Crystal & Space group & System & Method & Result \\
\hline
FePS & P21/c & 57Fe Mössbauer spectrum & r2SCAN meta-GGA & isomer shift against α-iron (Fe) 0.09 mm/s; quadrupole splitting (Fe) -1.09 mm/s; field gradient Vzz (Fe) -6.47 ×10²¹ V/m²; field gradient's asymmetry (Fe) 0.24 \\
BaGa(PO$_{4}$)$_{2}$ & No. 12 & - & r2SCAN meta-GGA & formation energy -2.46 eV/atom \\